PET-OMat-S (machine-learned potential) run on monoclinic Ge3SiO8 (C2), Al-for-Ge substitution (Al_Ge) (site 2 of 2), 1 in 6 finished: substitution energy = -1.14 eV
LDA run on hexagonal VSSe (P63mc), Cl-for-S substitution (Cl_S), 1 in 8 (remark: doubtful: it includes the strain energy of another functional's geometry) finished: substitution energy = -0.39 eV
MACE-MPA-0 (machine-learned potential) run on trigonal GaIn2AsSb2 (P3m1), Sn-for-Sb substitution (Sn_Sb) (next to 1 Ga and 3 In), 1 in 8 finished: substitution energy = 0.42 eV
GGA-PBEsol run on rhombohedral Ge3Si3N8 (R3), O-for-N substitution (O_N) (next to 3 Si), 1 in 16 finished: substitution energy = 0.40 eV
SevenNet-0 (machine-learned potential) run on trigonal Al5BN4P2 (P3m1), As-for-P substitution (As_P) (3-fold site), 1 in 8 finished: substitution energy = 0.75 eV
vdW-DF run on Cu, Hf on a lattice site (Hf_Cu), 1 in 27 (remark: doubtful: it includes the strain energy of another functional's geometry) finished: substitution energy = 0.28 eV
GGA-PBEsol run on Al2SbAs (P-4m2), Ge substituting for Al, 1 in 16 finished: substitution energy = 1.26 eV
LDA run on orthorhombic GeSiO4 (Cmmm), Cl-for-O substitution (Cl_O) (next to 2 Ge and 1 Si), 1 in 16 (remark: doubtful: it includes the strain energy of another functional's geometry) finished: substitution energy = 7.24 eV
PET-OMat-S (machine-learned potential) run on rhombohedral WSiC2 (R3m), vanadium-for-W substitution, 1 in 7 finished: substitution energy = -0.75 eV
r²SCAN run on chalcopyrite MgGeP2, Bi-for-Ge substitution (Bi_Ge), 1 in 8 finished: substitution energy = 1.77 eV
SevenNet-0 (machine-learned potential) run on trigonal ZnCdO2 (P3m1), La-for-Cd substitution (La_Cd), 1 in 9 finished: substitution energy = -4.67 eV
GGA-PBE run on trigonal TiHgN2 (P3m1), C-for-N substitution (C_N) (4-fold site), 1 in 18 finished: substitution energy = 3.13 eV
LDA run on trigonal CrWS2Se2 (P3m1), As-for-S substitution (As_S) (next to 3 Cr), 1 in 8 (remark: doubtful: it includes the strain energy of another functional's geometry) finished: substitution energy = 1.63 eV
GGA-PBE run on cubic Zn4SO3 (P-43m), N-for-O substitution (N_O), 1 in 12 (remark: doubtful) finished: substitution energy = 4.25 eV
PET-OMAD-S (machine-learned potential) run on tetragonal NbP (I41md), Se-for-P substitution (Se_P), under -2% of biaxial strain in the (001) plane, 1 in 18 finished: substitution energy = 0.50 eV
GGA-PBEsol run on cubic CdAgSb (F-43m), Si-for-Sb substitution (Si_Sb), 1 in 8 (remark: doubtful: it includes the strain energy of another functional's geometry) finished: substitution energy = 0.88 eV